Computed values

Task: estimate the DFT-r2SCAN result for the (101) Sc2CoRhGe2 surface (P21/m).
Answer: workfunction 3.50 eV